| Compound | Space group | Functional | B_0 [GPa] |
|---|---|---|---|
| SrGe₂P₂ | #105 | r2SCAN+rVV10 | 58 |
| double perovskite Ba2ScTaO6 | Fm-3m | r2SCAN+rVV10 | 168 |
| Rh₂AuSn₄ | #12 | r2SCAN | 107 |
| Gd₂W₂O₉ | #14 | r2SCAN | 132 |
| Pb₄ZrTi₃O₁₂ | #107 | r2SCAN | 81 |
| Cu3Au-type Pt₃Sn | - | LDA | 246 |
| Ag6ZnAl | P-6m2 | r2SCAN | 107 |
| CrRh18Zn10B8 | P4/mbm | r2SCAN | 211 |
| K₃ScSb₂ | #72 | r2SCAN+rVV10 | 16 |
| Au2Bi3 | P63/mmc | r2SCAN+rVV10 | 81 |
| L21 Fe₂CrAl | - | r2SCAN | 132 |
| Na₂UTe₂O₁₀ | #12 | r2SCAN+rVV10 | 62 |
| YMoN2 | P63/mmc | r2SCAN | 238 |
| Hf₂Te | #12 | r2SCAN | 85 |
| CaTa₃S₆ | #193 | r2SCAN | 72 |
| Ag2PbO2 | C2/c | r2SCAN+rVV10 | 55 |
| Ti₅NbC₃ | #12 | r2SCAN | 202 |
| Rh3SnB | Pm-3m | r2SCAN | 216 |
| WTc₂Ru₅ | #38 | r2SCAN | 332 |
| Ca₂AlTiSi₂O₉F | #1 | r2SCAN | 133 |
| TlAsO2 | Cc | r2SCAN+rVV10 | 25 |
| Cs₂Au₃Sn₂ | #14 | r2SCAN | 28 |
| GaSiO₃ | #162 | r2SCAN | 159 |
| Gd₆Zn₂₃ | #225 | PBEsol | 82 |